Calculated properties

hexagonal Co₃Nb₂Ru(10-10) surface [P6₃/mmc, no. 194], 8.2 Å film | DFT (r2SCAN) | work function: 4.16 eV
In4Al3PAs6 [R3m], Hg substituting for In (site 1 of 4), 1 in 12 | DFT (r2SCAN) (remark: doubtful) | net spin moment of the cell: 0.360 μB | largest spin moment on one atom: 0.048 μB
ScZr3Pd12 [P4/mmm], In substituting for Pd (site 4 of 5), 1 in 24 | DFT (r2SCAN) | lattice constant a: 4.010 Å | lattice constant c: 16.06 Å | mean distance from the doped site to its 12 nearest neighbours: 2.885 Å | change in volume per atom: 1.574 %
monoclinic MoS₄V [C2/m, no. 12] | r2SCAN+D3(BJ) | mean spacing of the layers: 6.004 Å
monoclinic Ag₂Al₇La₂Sr [C2/m, no. 12], point defect Hᵢ⁰, 36-atom cell, from the pure elements | DFT (r2SCAN) | formation energy: 0.06 eV
ZnSnP2 [Fdd2] | DFT (r2SCAN) | hole mass (harmonic mean over directions): 0.185 m_e
tetragonal MnNSiY(100) surface [P4/nmm, no. 129], 5.4 Å film | DFT (PBEsol) | surface energy: 2.08 J/m2
YSc2RhAl3Si2 [Amm2], neutral Y-on-Al antisite (site 2 of 2), 36-atom cell | DFT (PBEsol) | density of states within about 0.4 eV of the Fermi level: 0.421 states/eV per atom
monoclinic Li₃O₄Os(010) surface [C2/m, no. 12], 4.3 Å film | N12 (remark: not the ground state) | net magnetic moment: 0.21 μB/atom
Rh₅Zn, (101)-oriented film, about 10 Å thick ({331} on the underlying cubic axes), with Ir for the outermost Rh | DFT-LDA | work function: 5.01 eV
cubic AgCu₃In₄Mg₄Zr₄ [P-43m, no. 215] | BEEF-vdW (remark: doubtful) | density of states within about 0.4 eV of the Fermi level: 0.568 states/eV per atom
MgAc2O4 [I4/mmm], (100) surface, 3.9 Å film | HISS | ionization energy: 5.41 eV